Computed values

* Al5Cu2Ni3 (Cmmm), (100) face, 6.1 Å film: EAM (force field) surface energy σ 1.23 J/m2
* Al4AsP2Sb (P3m1), neutral missing Al atom (next to 1 As and 3 Sb), 72-atom cell: hybrid DFT (HSE06) (remark: doubtful) total magnetization of the cell 1 μB
* NiYZn4 (P-6m2): DFT (LDA) electronic DOS in a window of about ±0.4 eV centered on the Fermi energy 0.544 states/eV per atom
* NbRh2Al3 (P4/mmm): DFT (r2SCAN) electronic DOS in a window of about ±0.4 eV centered on the Fermi energy 0.353 states/eV per atom
* BaSn5Te6 (C2/m): OFR2 (remark: doubtful) me* 0.14 mₑ
* BaBr2HgO2Pb (Cm), (010) face, 6.2 Å film: DFT (r2SCAN) surface energy σ 0.41 J/m2
* Nb5V (C2/m), (100) face, 4.8 Å film: r2SCAN+SOC electronic DOS in a window of about ±0.2 eV centered on the Fermi energy 0.722 states/eV per atom
* CoInSb (F-43m), neutral native In interstitial, 24-atom cell: r2SCAN+rVV10 electronic DOS in a window of about ±0.4 eV centered on the Fermi energy 0.428 states/eV per atom
* CdPd3PtZn (I4/mmm): PET-OMat-S (machine-learned potential) volume 15.8 Å^3/atom
* NaO (P42/mnm): DFT (r2SCAN) (remark: doubtful: it relaxed to a cell whose proportions differ from the given one's by over 8%) calculated energy band gap 2.99 eV
* Pt3Sn4U3 (I-43d): DFT (PBEsol) (remark: not the ground state) unit-cell edge length a 9.555 angstrom
* Sc4AsTe2Se2 (C2/m): hybrid DFT (HSE06) formation enthalpy -1.56 eV per atom